First-principles data

crystal; symmetry; case; theory; specific surface energy [J m-2]
(021) Co2La3Sn6Tl surface; Cmmm; -; r²SCAN+rVV10; 1.12
(001) AlOZr3 surface; Cmcm; -; DFT (r2SCAN); 1.91
Ga4SnSb2Se; I-42m; (102) surface; r²SCAN+rVV10; 0.67
Sc2IrO6; P42/mnm; (110) surface; DFT (r2SCAN); 0.98